Compound	Case	Method	Remark	Result
MoO₂Cl* → MoOCl* + O* on Mo(110) precovered with 8.0 O/nm²	supercell area of 1.12 nm²	RPBE//rev-vdW-DF2	the barrier may be too high, as the path starts above the reactants' lowest state; the saddle has no imaginary mode on a rigid slab; the layer rearranges into a higher form than its reference, and a lower one may exist	Ea of the reverse step, with the products adsorbed apart as the reference 0.86 eV; TS energy shift, covered minus clean surface, gas-referenced 1.76 eV
bond scission in CNH* to give NH* and a carbon adatom on Rh(111) with a pre-existing carbon adlayer of 4.0 atoms per nm²	supercell area of 1.01 nm²	RPBE//rev-vdW-DF2	the layer rearranges into a higher form than its reference, and a lower one may exist; the barrier may be too high, as the path starts above the reactants' lowest state	Ea of the reverse step, with the products adsorbed apart as the reference 1.59 eV